DFT results

Compound; System; Method; Remark; Polarization switching barrier [meV per formula unit]; Energy difference between the reversed and initial states at fixed dopant positions [meV per formula unit]
w-GaN:Y with Y at 8.33% of cation sites; (0001) epitaxial film, biaxial strain of -3%, alloy modelled by one Ga44Y4N48 SQS, spatially uniform P reversal passing through hexagonal BN-like layers; r²SCAN; not checked against measurements; 584.9; 0.3